DFT results

crystal	symmetry	case	theory	result
hafnium pyroarsenate	No. 14	-	DFT (r2SCAN)	volume 15.6 Å³ per atom
PbLa7Cu16O32	P1	-	hybrid DFT (HSE06)	calculated band gap 1.65 eV
Ca2TiO4	I4/mmm	-	r²SCAN+rVV10	bulk modulus B_0 159 GPa
Ba3NTe	No. 63	-	DFT (r2SCAN)	volume 35.2 Å³ per atom
Os2B3	No. 194	temperature: 1600	PET-MAD, by classical dynamics at 300 K	linear thermal expansion coefficient at 300 K from molecular dynamics with a universal interatomic potential 6.4 ppm/K
VGa3Ba3Si2O14	No. 150	-	DFT-PBEsol	volume 13.7 Å³ per atom
CaSi2O5	P-1	-	DFT (r2SCAN)	elongation of the Wulff polyhedron 1.06; Wulff shape flatness 1.1; fractional area of the dominant set of symmetry-equivalent faces on the Wulff polyhedron 22 %; weighted surface energy of the Wulff shape 1.14 J m⁻²; formation energy of a 5 nm nanoparticle -3.022 eV per atom; ECS sphericity 0.91
CdMg2Te3	No. 58	-	r²SCAN+rVV10	enthalpy of formation -0.84 eV per atom
GeV2O5	Cmcm	(023) surface	DFT (r2SCAN)	surface energy 1.05 J m⁻²
TaNiB2	Cmcm	-	DFT-PBEsol	magnetic moment 0.00 μB per atom
CdSb2O6	P2	-	r²SCAN+rVV10	crystal density 6.86 g/cm³; E_compound − E_competing phases 47 meV atom⁻¹; crystal binding energy relative to isolated atoms 4.23 eV per atom
Pt5PaSi (0 0 1)	No. 123	-	DFT (r2SCAN)	surface energy 1.38 J m⁻²
Hg8Zr8Hf8C12O	No. 156	spin-paired calculation	DFT (r2SCAN)	volume 15.8 Å³ per atom
Ba5In4Se3	I4/mmm	-	DFT (r2SCAN)	shear modulus G 20 GPa; tensile modulus 50 GPa
AlAu2Ir2Ti2	No. 139	-	DFT (r2SCAN)	bulk modulus B_0 190 GPa
Hf2ScN3 (10-13)	No. 164	-	DFT (r2SCAN)	surface energy 1.96 J m⁻²